Computed values

compound & space group & case & method & remark & result & experimental value \\
\hline
Gd$_{4}$PbSe$_{3}$ & No. 139 & - & r2SCAN+rVV10 & - & mean surface energy of the equilibrium shape 0.73 J/m²; flatness of the equilibrium shape 1; elongation of the equilibrium shape 1.07; formation energy of a 5 nm particle -1.548 eV per atom & - \\
Pb8Tb18I18Cl & P-3m1 & - & r2SCAN+rVV10 & - & shear modulus 13 GPa; Young's modulus 34 GPa & - \\
Pd$_{3}$Zr$_{2}$Hf & No. 99 & - & r2SCAN & - & volume 18.5 Å³/atom & - \\
BiLiSe$_{2}$ & No. 227 & - & r2SCAN & - & shear modulus 24 GPa; Young's modulus 59 GPa & - \\
HfMgLi$_{2}$O$_{4}$ & No. 13 & - & r2SCAN & - & calculated band gap 5.63 eV & - \\
Cr$_{4}$LiN$_{5}$(10$\bar{1}$7) surface & No. 166 & - & r2SCAN & - & surface energy 1.52 J/m2 & - \\
cubic perovskite CuLaO$_{3}$ & - & - & r2SCAN+U+rVV10 & - & largest atomic moment 0.78 μB; magnetisation 0.00 T; lead of parallel spins over the best other order -138 meV per magnetic atom & - \\
Lu$_{2}$GeO$_{5}$(110) surface & No. 15 & - & r2SCAN & - & surface energy 1.11 J/m2 & - \\
Ta$_{16}$Al$_{7}$BeO$_{48}$ & No. 65 & - & HSE06 & - & calculated band gap 1.31 eV & - \\
(111)-oriented tetragonal SmPt₃Ge surface & P4mm, No. 99 & - & RPBE & - & adsorption energy of O by RPBE 0.55 eV; adsorption energy of CO by RPBE -1.01 eV; adsorption energy of O less that of CO by RPBE 1.56 eV & - \\
Ga$_{3}$Ni$_{4}$Sb & No. 229 & - & r2SCAN+rVV10 & - & density 9.13 g/cm³; energy above competing phases 203 meV/atom; cohesive energy 4.11 eV/atom; states at Fermi level 0.25 per eV per atom & - \\
NiMn$_{11}$P$_{23}$N & No. 1 & - & r2SCAN & - & shear modulus 101 GPa; Young's modulus 231 GPa & - \\
Hf$_{2}$YN$_{3}$(10$\bar{1}$1) surface & No. 164 & - & r2SCAN & - & work function 2.54 eV & - \\
GaCu$_{6}$Ge(01$\bar{1}$5) surface & No. 166 & - & r2SCAN & - & surface energy 1.30 J/m2 & - \\
BeNi$_{2}$Si$_{2}$ & No. 123 & - & r2SCAN & - & volume 11.2 Å³/atom & - \\
Bi$_{3}$SbS$_{6}$ & No. 8 & - & r2SCAN+D4 & - & energy of formation -0.37 eV/atom & - \\
Ru4B3 & P63mc & (0001) surface & r2SCAN & - & surface energy 2.72 J/m2 & - \\
Ca$_{2}$LiAsSe & No. 194 & neutral V$_\text{Se}$ center & r2SCAN+rVV10 & - & change of the net moment by a vacancy 0.00 μB & - \\
Al$_{2}$Zn$_{2}$Pt$_{2}$Mn & No. 166 & - & r2SCAN & - & net moment 0.00 μB/atom & - \\
potassium metatitanate (K$_{2}$TiO$_{3}$) & #63 & - & HSE06 & - & calculated band gap 5.18 eV & - \\
KBi3O5 & Pc & - & PBEsol & - & net moment 0.00 μB/atom & - \\
CsRbAl2Te4 & C2/c & - & r2SCAN+rVV10 & - & shear modulus 9 GPa; Young's modulus 23 GPa & - \\
CuGa2O3(OH) & P21/m & - & r2SCAN+D4 & - & bulk modulus 147 GPa & - \\
Cr$_{6}$InLu$_{3}$O$_{24}$ & No. 5 & Ag$_\text{i}$ center & r2SCAN & may include the filling of a band & binding energy of one added Ag atom 0.15 eV & - \\
AlGaP$_{2}$ & No. 33 & - & r2SCAN & - & volume 20.4 Å³/atom & - \\
YLiGe & No. 189 & - & r2SCAN & - & density 4.56 g/cm³; energy above competing phases -88 meV/atom; cohesive energy 4.01 eV/atom; states at Fermi level 0.04 per eV per atom & - \\
CrAlO$_{3}$ & No. 15 & - & HSE06 & - & calculated least direct gap 4.86 eV; density 4.22 g/cm³; energy above competing phases 26 meV/atom & - \\
RhHf & No. 63 & - & r2SCAN & - & net moment 0.00 μB/atom & - \\
K$_{2}$CsSb & No. 225 & - & HSE06+D3 & - & calculated least direct gap 2.08 eV; calculated band gap with spin-orbit coupling 1.85 eV; density 3.77 g/cm³; energy above competing phases -38 meV/atom & band gap = 1.0 eV (cubic, AlCu2Mn type, p-type), band gap = 1.0 eV (cubic, p-type photocathode) \\
CdPm$_{29}$N$_{29}$S & No. 83 & - & r2SCAN & - & energy of formation -1.64 eV/atom & - \\
AlMn$_{4}$Cu$_{7}$YbGe$_{3}$Se$_{16}$ & No. 1 & - & HSE06 & - & density 5.17 g/cm³; energy above competing phases 36 meV/atom & - \\
ScCo7Ga16 & P1 & - & r2SCAN & - & shear modulus 55 GPa; Young's modulus 139 GPa & - \\